Sn on In's site beside a vacancy of Se in free-standing monolayer InSe / HSE06 / highest stable charge: 1 e / lowest stable charge: -1 e
Ru [P6$_3$/mmc], Hf_Ru at the prismatic ⟨a⟩ edge dislocation, b = 1/3⟨11-20⟩, line direction [0001], slip plane (1-100), one defect per 8.5 Å of dislocation line / PBEsol / distance from Hf to its nearest atom (at the core): 2.69 Å / Löwdin charge of Hf (at the core): 0.12 e / distance of its best site from the core's centre: 1.6 Å / excess Voronoi volume of its best site in the clean core: 21.2 %
gas-phase dissociative electron attachment e⁻ + MoCl2(NCMe) → MoCl(NCMe) + Cl⁻, NCMe: acetonitrile / ωB97M-V//ωB97X-D3(BJ) (remark: not checked against measurements; a ground state's spin is unsure) / thermochemical threshold energy at 0 K: 0.61 eV
polar orthorhombic (Pca21) HfO$_2$ with Ca on 3.12% of the cation sites and compensating vacancies on 1.56% of the O sites, ε = 0% (biaxial), (001) film, Hf$_{31}$CaO$_{63}$ SQS supercell, uniform P reversal, oxygen moving across the cation planes via a Pbcm structure / r2SCAN (remark: the same calculation in r2SCAN+rVV10 missed its lab check; real films switch at far lower fields) / intrinsic coercive field from the path's steepest slope (forward): 19.1 MV/cm / intrinsic coercive field from the path's steepest slope (backward): 19.1 MV/cm